Calculated properties

According to r2SCAN, Ag2RhHfO5 (P-1, #2) has a density of 8.51 g cm⁻³, an energy above the convex hull of competing phases of 61 meV atom⁻¹, a cohesive energy of 5.10 eV atom⁻¹ and a total DOS at the Fermi energy of 0.15 per eV per atom.

At the r2SCAN+U level, CoSnO4 (Pbcn, #60) shows a density of 6.50 g cm⁻³ and an energy above the convex hull of competing phases of 105 meV atom⁻¹.

At the r2SCAN+rVV10 level, Fe2Re4O16(O2)·12H2O (P-1, #2) shows a density of 3.46 g cm⁻³, an energy above the convex hull of competing phases of 24 meV atom⁻¹ and a cohesive energy of 4.32 eV atom⁻¹.

According to r2SCAN, Ti11SnN11 (P4/mmm, #123) has a density of 5.49 g cm⁻³, an energy above the convex hull of competing phases of 59 meV atom⁻¹, a cohesive energy of 6.47 eV atom⁻¹ and a total DOS at the Fermi energy of 0.39 per eV per atom.

At the r2SCAN level, WC-type TaAs shows a density of 12.24 g cm⁻³, an energy above the convex hull of competing phases of -53 meV atom⁻¹, a cohesive energy of 6.05 eV atom⁻¹ and a total DOS at the Fermi energy of 0.14 per eV per atom.

At the r2SCAN+rVV10 level, Ga2Se3 (P3m1, #156) shows a density of 5.35 g cm⁻³ and a cohesive energy of 3.45 eV atom⁻¹. As measured, Ga2Se3 (phase not stated) has a cohesive energy of 3.37 eV per atom (heats of formation).

According to r2SCAN+rVV10, ZrSn2Se6 (I4/mmm, #139) has a density of 5.92 g cm⁻³, an energy above the convex hull of competing phases of 259 meV atom⁻¹, a cohesive energy of 3.80 eV atom⁻¹ and a total DOS at the Fermi energy of 0.34 per eV per atom.

According to r2SCAN+rVV10, Si3As5 (R-3m) (no spin) has a density of 4.17 g cm⁻³, a cohesive energy of 3.79 eV atom⁻¹ and a total DOS at the Fermi energy of 0.043 per eV per atom.

According to r2SCAN+rVV10, LaCo2As3 (Amm2) has a density of 7.52 g cm⁻³, an energy above the convex hull of competing phases of 126 meV atom⁻¹, a cohesive energy of 4.54 eV atom⁻¹ and a total DOS at the Fermi energy of 0.39 per eV per atom.

At the r2SCAN level, Cs2HgPb (Cmcm, #63) shows a density of 5.83 g cm⁻³, an energy above the convex hull of competing phases of -3 meV atom⁻¹ and a cohesive energy of 1.49 eV atom⁻¹.

At the r2SCAN level, ZnHfRuO6 (P-1, #2) shows a density of 7.23 g cm⁻³, a cohesive energy of 5.43 eV atom⁻¹ and a total DOS at the Fermi energy of 0.155 per eV per atom.

According to r2SCAN, Ge2ON2 (P-1, #2) has a density of 6.18 g cm⁻³, an energy above the convex hull of competing phases of 162 meV atom⁻¹ and a cohesive energy of 4.53 eV atom⁻¹.

According to r2SCAN, LaCmAu2 (Amm2, #38) has a density of 12.25 g cm⁻³, an energy above the convex hull of competing phases of 11 meV atom⁻¹, a cohesive energy of 4.49 eV atom⁻¹ and a total DOS at the Fermi energy of 0.63 per eV per atom.

At the r2SCAN level, MnIr2Ga4 (R-3m, #166) shows a density of 11.25 g cm⁻³, an energy above the convex hull of competing phases of -41 meV atom⁻¹, a cohesive energy of 4.62 eV atom⁻¹ and a total DOS at the Fermi energy of 0.25 per eV per atom.

At the r2SCAN level, Ga2Si (P-1, #2) shows a density of 4.59 g cm⁻³, an energy above the convex hull of competing phases of 115 meV atom⁻¹, a cohesive energy of 3.33 eV atom⁻¹ and a total DOS at the Fermi energy of 0.17 per eV per atom.

According to r2SCAN+rVV10, Y2C3Sb (Pc) has a density of 5.15 g cm⁻³, an energy above the convex hull of competing phases of 80 meV atom⁻¹, a cohesive energy of 6.37 eV atom⁻¹ and a total DOS at the Fermi energy of 0.23 per eV per atom.